1. tetragonal InAl2PAs2 [I-4m2, #119]: PET-MAD-S 1.6 (machine-learned potential) (remark: without LO-TO splitting) top optical phonon 402 cm-1
2. orthorhombic Hf2Ti2CN3 [Cmmm, #65]: r2SCAN density of states within about 0.2 eV of the Fermi level 0.337 states/eV per atom